We ran HSE06 ΔSCF on r2SCAN+rVV10 geometries on a Hf atom (in C4H13HfN2O; bonded to 2 N and O, and to 3 O of the surface) of the adsorbed product of the step O-Hf(NMe2)3* + H2O → O-Hf(NMe2)2(OH)* + HNMe2 (earlier: Hf(NMe2)4 binds at O-H and loses NMe2 as HNMe2) on hydroxyl-covered monoclinic HfO$_{2}$(001) with a bridging OH density of 7.6 × 10¹⁴ cm⁻² (coverage 0.95 per nm²) (remark: not checked against measurements; the product may have lower forms; less sure for a transition metal in a compound) and found that its Hf 4f7/2 BE shift vs. Hf coordinated by 4 N in a free TDMAH molecule is 0.60 eV.